DFT results

We ran DFT-r2SCAN on Fe3Y2Si(10-10) surface (space group P6_3/mmc) (d_slab = 13.2 Å) (remark: doubtful) and found that its work function φ is 2.97 eV. We ran DFT-r2SCAN on Al7RhCoCu2 (space group C2) and found that its electronic density of states near the Fermi level (within about 0.4 eV) is 0.293 states/eV per atom and its ΔH_mix relative to Cu2Co2Al7 (C2/m) and Cu2Rh2Al7 (C2/m) is 5.227 meV per atom. When VLaO4(001) surface (space group I4_1/a) (d_slab = 8.9 Å) is calculated with DFT (LDA), the valence band maximum below the vacuum level is 7.04 eV. When LiNbO3-type TiMgO3 is calculated with PBEsol+DMFT, the largest long-lived d-shell local moment in the paramagnetic state is 0.018 μB and the maximum instantaneous local moment of a d shell is 1.171 μB. When a neutral Zn vacancy in CaMgZn2Al2 (space group P-3m1) (36-atom cell) is calculated with DFT-HSE06, the electronic density of states near the Fermi level (within about 0.4 eV) is 0.326 states/eV per atom. When Al3GaInP5(11-20) surface (space group R3m) (d_slab = 7.8 Å) is calculated with DFT (LDA), the electron affinity (EA) is 4.25 eV. When FeSrB (space group P4/nmm) is calculated with HISS, the electronic density of states near the Fermi level (within about 0.4 eV) is 0.420 states/eV per atom, the spin polarization near the Fermi level is 9.36 % and the highest spin moment of any atom is 1.808 μB. When Pt2YCa(110) surface (space group P4/mmm) (d_slab = 12.2 Å) is calculated with HISS+SOC, the work function φ is 3.21 eV. When Hf replacing Ti in Ta4Ti (space group R-3m) (1/7 substitution) is calculated with rev-vdW-DF2, the electronic density of states near the Fermi level (within about 0.4 eV) is 1.498 states/eV per atom. We ran DFT (LDA) on GaPbF5 (space group C2/c) and found that its directional harmonic mean hole mass ⟨1/mh*⟩⁻¹ is 2.202 m_0. We ran r2SCAN+rVV10 on Zn2Ni2Ge(10-10) surface (space group P-3m1) (d_slab = 13.6 Å) and found that its calculated band-gap energy is 0.00 eV. We ran DFT-PBEsol on Si replacing C (5-fold site) in Hf2Al2Ti2C5 (space group R-3m) (1/15 substitution) (remark: doubtful: the cells may differ in a second way, such as a distortion that only some of them made, so their differences needn't come from the stated change) and found that its substitution energy E_sub is 0.92 eV. When Si replacing O (3-fold site) in sanmartinite (WZnO4) (1/16 substitution) is calculated with vdW-DF3-opt1, the calculated energy separation between the highest filled and lowest empty states is 1.044 eV. When an isolated sheet of CoAgCl3 (space group Cmc2_1) (1 monolayer) is calculated with HSE06+D3 (remark: not the ground state), the electron affinity (EA) is 4.15 eV. We ran DFT-PBEsol on Mn replacing Ti in InPd6Ti (space group P4/mmm) (1/4 substitution) and found that its electronic density of states near the Fermi level (within about 0.4 eV) is 0.644 states/eV per atom, its spin polarization near the Fermi level is 6.75 %, its total spin moment ms of the cell is 4.096 μB and its highest spin moment of any atom is 3.899 μB. When Cd2SiGeP3As (space group P1) is calculated with M11-L, the CBM effective mass is 0.12 m_0. We ran SevenNet-0 (machine-learned potential) on Al replacing Ni in Cr3Si-type NiV3 (1/8 substitution) and found that its substitution energy E_sub is 0.20 eV. When the (100) surface of HfNbAg (space group P4/nmm) (6.8 Å film) is calculated with DFT-r2SCAN, the work function φ is 3.66 eV. We ran DFT-r2SCAN on CuRuCaSi2(100) surface (space group I-4m2) (d_slab = 11.9 Å) and found that its electronic density of states near the Fermi level (within about 0.2 eV) is 0.480 states/eV per atom. When Cu replacing Si (6-fold site) in Ni12Zr2Si7 (space group P-3) (1/14 substitution) is calculated with r2SCAN+rVV10, the substitution energy E_sub is 1.71 eV. We ran DFT-r2SCAN on Pb2O3 (space group P2_1/c) and found that its length of lattice vector a is 7.601 Å, its unit-cell edge length b is 5.673 Å, its c-axis length is 7.877 Å, its crystal density is 9.824 g/cm3, its mean NN distance is 2.182 Å and its lattice parameter β (conventional cell) is 113.0 deg. Experiment gives it a density of 10.05 g/cm³ (298 K). We ran r2SCAN+SOC on Si substituting for Ge in TiCoGe (space group Pnma) (1 in 8) and found that its electronic density of states near the Fermi level (within about 0.4 eV) is 0.705 states/eV per atom. When Al4Cu2Ag(100) surface (space group I4mm) (d_slab = 5.5 Å) is calculated with HSEsol (remark: doubtful: the cells may differ in a second way, such as a distortion that only some of them made, so their differences needn't come from the stated change), the work function φ is 4.00 eV. When Si replacing In in rock-salt InP (1/16 substitution) is calculated with DFT-r2SCAN, the substitution energy E_sub is 0.53 eV.